{"compound": "bare Pt(111)", "system": "ordered monolayer of C6H6O (R-OH → RO* + ½ H2, R = phenyl), 3.75 molecules per nm², 1 per cell", "method": "rev-vdW-DF2", "remark": "this kind of calculation missed its lab check; such tilts were far too large", "θ_tilt of the chains (vs surface normal) [deg]": 62}
{"compound": "bare Ta(110)", "system": "ordered monolayer of the sulfonic acid C4H10O3S (R-SO3H → RSO3* + ½ H2, R = butyl), 4.35 molecules per nm², 1 per cell", "method": "rev-vdW-DF2", "remark": "this kind of calculation missed its lab check; such tilts were far too large", "θ_tilt of the chains (vs surface normal) [deg]": 43}
{"compound": "bare Ag(111)", "system": "ordered monolayer of the carboxylic acid C12H22O2 (R-COOH → RCOO* + ½ H2, R = undec-10-enyl), 4.63 molecules per nm², 1 per cell", "method": "rev-vdW-DF2", "remark": "this kind of calculation missed its lab check; such tilts were far too large", "θ_tilt of the chains (vs surface normal) [deg]": 36}
{"compound": "(111) face of bare aluminum", "system": "ordered monolayer of the alcohol C12H26O (R-OH → RO* + ½ H2, R = dodecyl), areal density 3.63 nm⁻², 1-molecule supercell", "method": "rev-vdW-DF2", "remark": "this kind of calculation missed its lab check; such tilts were far too large", "θ_tilt of the chains (vs surface normal) [deg]": 49}